Calculated properties

Compound	Case	Method	Remark	BE(Ti 2p3/2) relative to the Fermi edge with single-line experimental calibration [eV]
bare (001) surface of C54-TiSi2	surface Ti atom (bonded to 8 Si, and to N of the adsorbate; 0.1 Å above the adsorbate-free surface's top heavy atom) beside intact adsorbed SiMe2(NMe2)2, coverage 0.64 per nm²	RPBE ΔSCF on r²SCAN+rVV10 geometries	its lab check passed, but had no case like this; the thin slab distorts; the surface is metastable, as it has a lower form; its calibration, in a metal, may not carry over	454.08